[HSE06] c-BN, Fe replacing B, 0 charge state, S = 5/2, nearly tetrahedral (Td) symmetry: combined contribution of all boron atoms to the net spin magnetisation = 0.16 electrons, combined contribution of all iron atoms to the net spin magnetisation = 3.94 electrons, combined contribution of all nitrogen atoms to the net spin magnetisation = 0.90 electrons